Within r²SCAN, B migration by the interstitial mechanism in RhAl (space group Pm-3m) (at the highest saddle for diffusion in three dimensions, B next to 2 Al and 4 Rh) is found to have a Bader charge of B of -1.08 e and a Bader volume of B of 10.2 Å³. An O atom (bonded to 2 In, 1 Ga and 1 Zn; to 1 In, 1 Ga and 1 Zn without the defect; 2.73 Å from the defect) at an O vacancy (charge +2; the missing O was bonded to 2 In and 1 Ga; nearest metals In at 2.2 Å, Ga at 2.3 Å, Zn at 2.8 Å and In at 3.3 Å) in amorphous InGaZnO4 of low density (4.75 g/cm³) was studied in r²SCAN (remark: such values missed their lab check; a learned potential made the glass; includes a lasting rearrangement of the glass), where its quadrupole coupling C_Q of ¹⁷O equals 3.48 MHz and its field-gradient asymmetry η equals 0.08. Within r2SCAN+rVV10, the etch step (*Si)(*SiH)2Si(OH) + H2O(g) + H2O(g) → (*SiH)2Si(OH)2 + *SiH + H2O(g) (H2O breaking the Si-Si back bond, with a second H2O as the proton's relay) on (110)-oriented silicon in which every top surface atom carries one H atom (simulation cell of 1.25 nm²) (remark: this method missed its lab check on barriers; a higher saddle may lie on the way) is found to have an activation barrier (from the adsorbed state) of 1.72 eV, a transition-state energy (relative to the separated reactants) of 0.86 eV and a reverse barrier (from the adsorbed products) of 1.87 eV. Within PBEsol on r2SCAN geometries, the model's 17 Hf atoms bonded to six O in the amorphous HfO2 in a stack of amorphous HfO2 between TiN(001) electrodes (remark: atoms' shifts narrowly missed their lab check; one small model of the interface; the stack has a lower, rebuilt form; the shift's zero is unsure by a few tenths of an eV; the frozen core made Hf's shifts 21% too large in test molecules) is found to have a mean initial-state Hf 4f binding-energy shift (relative to the mean line 3 to 5.5 Å from the metal in the amorphous HfO2) of -0.06 eV, a lowest initial-state Hf 4f binding-energy shift (relative to the mean line 3 to 5.5 Å from the metal in the amorphous HfO2) of -0.78 eV and a highest initial-state Hf 4f binding-energy shift (relative to the mean line 3 to 5.5 Å from the metal in the amorphous HfO2) of 0.55 eV. Within B2GP-PLYP-D3(BJ)//ωB97X-D3(BJ), the gas-phase dissociative electron attachment e⁻ + TiCpMe → TiCp⁻ + CH3 (remark: not checked against measurements; a ground state's spin is unsure) is found to have a thermochemical threshold energy at 0 K of 2.51 eV. A W atom (in F5W; bonded to 5 F, and to 2 O of the surface) of the adsorbed product of the step WF6 → WF5* + F* on Mo(110) with one threefold-site O atom per two top-layer Mo atoms (2×1 periodicity) (coverage 0.89 × 10¹⁴ cm⁻²) was studied in r2SCAN+rVV10 (remark: the product may have lower forms), where its shortest bond length W-F equals 1.85 Å, its longest bond length W-F equals 2.16 Å, its shortest bond length W-O (to the surface) equals 2.02 Å, its longest bond length W-O (to the surface) equals 2.05 Å and its height above the adsorbate-free surface's top heavy atom equals 1.4 Å. Within HSE06, a nearest-neighbor As$_{\mathrm{C}}$–V$_{\mathrm{C}}$ pair in C (carbon) (space group #227) (charge 0, spin 1/2, about C2h symmetry, nucleus: C with 4 C at 1.52 to 1.56 Å, 1.52 Å from the atom with the most spin, mean of 4 alike) is found to have a principal ¹³C hyperfine value (smallest in size) of -2.38 MHz, a principal ¹³C hyperfine value (middle in size) of -7.70 MHz, a principal ¹³C hyperfine value (largest in size) of -8.40 MHz and a core-polarization part of the isotropic ¹³C hyperfine coupling of -1.31 MHz. Within HSE06 on r2SCAN+rVV10 geometries, rock salt GaN with Ca on 12.5% of the cation sites and Ti on 12.5% of the cation sites (stress-free, one quasi-random Ga36Ca6Ti6N48 cell) (remark: the same calculation in r2SCAN+rVV10 missed its lab check) is found to have an energy relative to the wurtzite phase of 562.0 meV per formula unit.